Simulation summary

Formula & Symmetry & Functional & Result \\
\hline
TiRhCuIn & F-43m & r²SCAN & L* 76; colour parameter a* 2; colour coordinate b* 2; chroma C* 3 \\
Lu2Co2Al & Immm & r²SCAN & occupation n_5d per Lu atom 2.2; EF-referenced center of mass of the occupied Lu 5d partial DOS -2.33 eV; occupation n_4f per Lu atom 14; EF-referenced center of mass of the occupied Lu 4f partial DOS -4.56 eV; occupation n_3d per Co atom 7.9; EF-referenced center of mass of the occupied Co 3d partial DOS -1.90 eV \\